{"formula": "CaAg2In", "sg": "P4/mmm, No. 123", "xc": "r²SCAN", "c-axis resistivity–mean free path product [10⁻¹⁶ Ω m²]": 8.287}
{"formula": "SrCaPb2O6", "sg": "Pmc2_1, No. 26", "xc": "HSE06", "conduction-band effective mass [m_e]": 0.42}
{"formula": "full-Heusler NbFe2Al", "sg": "Fm-3m", "case": "+2% biaxial strain in the (110) plane", "xc": "LC-ωPBE", "computed smallest valence-to-conduction band gap at the same k-point [eV]": 5.350, "strain energy [meV/atom]": 17.18, "mean in-plane normal stress in the tension-positive convention [GPa]": 11.46}
{"formula": "Ga2InAsSb2", "sg": "Imm2, No. 44", "xc": "HISS", "mean atomic volume [Å³/atom]": 28.2}
{"formula": "CsNa2Sb", "sg": "R3m, No. 160", "xc": "r²SCAN", "mean atomic volume [Å³/atom]": 43.2}
{"formula": "CuCo2Al3", "sg": "P4/mmm, No. 123", "xc": "HSE06", "computed bandgap energy [eV]": 0.00}
{"formula": "tiemannite (HgSe)", "xc": "vdW-DF-C09", "computed bandgap energy [eV]": 0.00, "experiment": "band gap 0.0 eV (zero-gap material)"}
{"formula": "RbBeCl3", "sg": "Cmc2_1, No. 36", "xc": "r2SCAN+D3(BJ)", "lowest optical phonon frequency at Γ (imaginary shown as negative) [cm^-1]": 53.06, "mean electronic dielectric constant ε_∞": 2.537, "polarization-averaged long-wavelength refractive index": 1.593}
{"formula": "Be2C3", "sg": "Pnnm, No. 58", "case": "+1.2% uniaxial strain parallel to [010]", "xc": "PBEsol", "remark": "without LO-TO splitting", "ω_max(Γ) [cm^-1]": 1855}
{"formula": "AgTaSe3", "sg": "Cmcm", "xc": "r²SCAN", "density of states N(E) averaged over approximately E_F ± 0.2 eV [states/eV per atom]": 0.041}
{"formula": "Au2CuZn4", "sg": "R-3m, No. 166", "xc": "PET-MAD-S 1.6 (machine-learned potential)", "arithmetic mean of the Voigt and Reuss shear moduli [GPa]": 12.84, "E_VRH [GPa]": 36.88, "elastic modulus C11 [GPa]": 121.9, "elastic modulus C12 [GPa]": 100.6, "elastic modulus C13 [GPa]": 76.40, "elastic modulus C33 [GPa]": 125.9}
{"formula": "Cu2ZnSiS2Se2", "sg": "Fmm2, No. 42", "case": "ε_biax = -1% in the (001) plane", "xc": "MACE-MPA-0 (machine-learned potential)", "lowest optical phonon frequency at Γ (imaginary shown as negative) [cm^-1]": 69.45}